Calculations on orthorhombic Sr2Ge (Pnma) (element: Ge) with r2SCAN, with a core hole yield a mean Ge 3d5/2 core-level binding energy from core-hole calculations of 27.59 eV and a largest Ge 3d5/2 core-level shift between any two sites of 0.00 eV.